Computed values

La<sub>2</sub>Pt<sub>3</sub>Sn (P6<sub>3</sub>/mmc), substitutional Sb impurity at the Sn site (Sb<sub>Sn</sub>), 1 in 6 by HSE06 (remark: doubtful: it includes the strain energy of another functional's geometry) -> ΔE<sub>sub</sub> -0.80 eV
TiPt2S5Se (P3m1), P substituting for Se, 1 in 4 by LDA (remark: doubtful: it includes the strain energy of another functional's geometry) -> ΔE<sub>sub</sub> 1.27 eV
Ba<sub>6</sub>TiO<sub>8</sub> (Fm-3m) by r²SCAN (remark: doubtful: two programs disagree under PBEsol) -> ΔH<sub>f</sub> -2.93 eV per atom
Cs<sub>2</sub>GeI<sub>4</sub> (I4/mmm), (100) facet, 11.6 Å film by HSEsol -> calculated electronic band gap 1.58 eV